ωB97M-V//ωB97X-D3(BJ) predicts that the dissociation of C3F3⁺ into CF2C⁺ and CF in the gas phase (parent molecule: trifluoropropargyl radical) (remark: not checked against measurements) has a dissociation energy at 0 K of 7.88 eV. ωB97M-V//ωB97X-D3(BJ) predicts that the gas-phase dissociation GeMe2(NH2)⁺ → GeMe2⁺ + NH2 (remark: not checked against measurements) has a dissociation energy at 0 K of 4.39 eV. ωB97M-V//ωB97X-D3(BJ) predicts that the gas-phase dissociation GeMe2(SiH3)⁺ → GeMe(SiH3)⁺ + CH3 (remark: not checked against measurements) has a dissociation energy at 0 K of 3.43 eV. ωB97M-V//ωB97X-D3(BJ) predicts that the gas-phase dissociation TaCl4(OMe)⁺ → TaCl4⁺ + OCH3 (remark: not checked against measurements) has a dissociation energy at 0 K of 1.41 eV. ωB97M-V//ωB97X-D3(BJ) gives the gas-phase dissociation GeCl(OEt)⁺ → GeCl + OEt⁺ (rearranged) (remark: not checked against measurements) a dissociation energy at 0 K of 0.59 eV. ωB97M-V//ωB97X-D3(BJ) predicts that the gas-phase dissociation Hf(NMe2)2(NEtMe)⁻ → Hf(NMe2)2⁻ + NEtMe (remark: not checked against measurements; more diffuse functions might bind the anion more) has a dissociation energy at 0 K of 3.82 eV. ωB97M-V//ωB97X-D3(BJ) gives the gas-phase dissociation GeMe2(vinyl)⁺ → GeMe(vinyl)⁺ + CH3 (remark: not checked against measurements) a dissociation energy at 0 K of 3.60 eV. ωB97M-V//ωB97X-D3(BJ) gives the gas-phase dissociation MgF(NH2)⁺ → Mg(NH2)⁺ + F (remark: not checked against measurements) a dissociation energy at 0 K of 4.11 eV. ωB97M-V//ωB97X-D3(BJ) predicts that the gas-phase dissociation Zr(MeCp)2⁺ → Zr(MeCp) + MeCp⁺ (remark: not checked against measurements; a ground state's spin is unsure) has a dissociation energy at 0 K of 7.87 eV. ωB97M-V//ωB97X-D3(BJ) predicts that the gas-phase dissociation n-C3F7⁺ → CF3CF2CF⁺ (rearranged) + F (parent molecule: heptafluoropropyl radical) (remark: not checked against measurements) has a dissociation energy at 0 K of 4.77 eV. ωB97M-V//ωB97X-D3(BJ) gives InClBr⁺ formation from gaseous InCl2Br⁺ by neutral loss of Cl (remark: not checked against measurements) a dissociation energy at 0 K of 1.03 eV. ωB97M-V//ωB97X-D3(BJ) gives the gas-phase dissociation GaH(OEt)⁻ → Ga(OEt) + H⁻ (remark: not checked against measurements) a dissociation energy at 0 K of 1.82 eV. ωB97M-V//ωB97X-D3(BJ) predicts that the gas-phase dissociation RhCp⁻ → Rh + Cp⁻ (remark: not checked against measurements; a ground state's spin is unsure; an atom's spin-orbit lowering may be too small) has a dissociation energy at 0 K of 2.02 eV. ωB97M-V//ωB97X-D3(BJ) predicts that gas-phase fragmentation of the RhH2F⁻ anion to H⁻ and neutral RhHF (remark: not checked against measurements) has a dissociation energy at 0 K of 4.14 eV. ωB97M-V//ωB97X-D3(BJ) predicts that MgF⁺ formation from gaseous MgF2⁺ by neutral loss of F (remark: not checked against measurements; unsure, as CCSD(T) disagrees) has a dissociation energy at 0 K of 1.13 eV. ωB97M-V//ωB97X-D3(BJ) gives the gas-phase dissociation HfCl2(NMe2)2⁺ → HfCl2(NMe2)⁺ + NMe2 (remark: not checked against measurements) a dissociation energy at 0 K of 3.06 eV. ωB97M-V//ωB97X-D3(BJ) predicts that the breakup of the free negative ion ZnCl(OSiH3)⁻ into Zn(OSiH3)⁻ and Cl fragments (remark: not checked against measurements) has a dissociation energy at 0 K of 3.38 eV. ωB97M-V//ωB97X-D3(BJ) predicts that the gas-phase dissociation i-C3F7⁺ → CF3CCF3 + F⁺ (parent molecule: heptafluoroisopropyl radical) (remark: not checked against measurements) has a dissociation energy at 0 K of 12.70 eV. ωB97M-V//ωB97X-D3(BJ) predicts that the gas-phase dissociation AsCl2(OtBu)⁺ → AsCl2 + OtBu⁺ (rearranged) (remark: not checked against measurements; the ion is at best metastable) has a dissociation energy at 0 K of -0.60 eV. ωB97M-V//ωB97X-D3(BJ) gives the reaction TeO2F⁺(g, rearranged) → TeOF⁺(g) + O(g) (remark: not checked against measurements) a dissociation energy at 0 K of 2.02 eV. ωB97M-V//ωB97X-D3(BJ) gives the gas-phase dissociation TeH(NHMe)⁻ (in loosely held pieces) → TeH⁻ + NHMe (remark: not checked against measurements) a dissociation energy at 0 K of 0.39 eV. ωB97M-V//ωB97X-D3(BJ) predicts that the breakup of the free negative ion InHBr⁻ into InH⁻ and Br fragments (remark: not checked against measurements) has a dissociation energy at 0 K of 4.12 eV. ωB97M-V//ωB97X-D3(BJ) predicts that the gas-phase dissociation V(O)H⁺ → VO + H⁺ (remark: not checked against measurements) has a dissociation energy at 0 K of 7.82 eV. ωB97M-V//ωB97X-D3(BJ) predicts that the gas-phase dissociation Ru(C6H6)(chd)⁺ → Ru(chd)⁺ + C6H6 (chd: 1,3-cyclohexadiene) (remark: not checked against measurements) has a dissociation energy at 0 K of 2.93 eV. ωB97M-V//ωB97X-D3(BJ) gives the gas-phase dissociation Rh(iPr-amd)(CO)⁺ → Rh(CO) + iPr-amd⁺ (rearranged) (iPr-amd: N,N'-diisopropylacetamidinato) (remark: not checked against measurements) a dissociation energy at 0 K of 1.96 eV. ωB97M-V//ωB97X-D3(BJ) predicts that the gas-phase dissociation SiMeCl⁺ → SiCl⁺ + CH3 (remark: not checked against measurements) has a dissociation energy at 0 K of 1.75 eV. ωB97M-V//ωB97X-D3(BJ) predicts that the gas-phase dissociation GeCl4(PMe3)⁺ (in loosely held pieces) → GeCl4 + PMe3⁺ (remark: not checked against measurements) has a dissociation energy at 0 K of 0.72 eV. ωB97M-V//ωB97X-D3(BJ) gives the gas-phase dissociation InMeI2⁺ → InI2 + CH3⁺ (remark: not checked against measurements) a dissociation energy at 0 K of 3.45 eV. ωB97M-V//ωB97X-D3(BJ) gives the gas-phase dissociation RuClBr⁻ → RuBr⁻ + Cl (remark: not checked against measurements) a dissociation energy at 0 K of 5.27 eV. ωB97M-V//ωB97X-D3(BJ) gives the dissociation of GaCl2(NH2)⁺ into GaCl2⁺ and NH2 in the gas phase (remark: not checked against measurements) a dissociation energy at 0 K of 1.98 eV. ωB97M-V//ωB97X-D3(BJ) gives gas-phase fragmentation of the GeBr2I2⁻ anion to Br⁻ and neutral GeBrI2 (remark: not checked against measurements) a dissociation energy at 0 K of 2.18 eV. ωB97M-V//ωB97X-D3(BJ) predicts that the gas-phase dissociation Si(iPr)F2⁺ → SiF2⁺ + iPr (remark: not checked against measurements) has a dissociation energy at 0 K of 4.82 eV.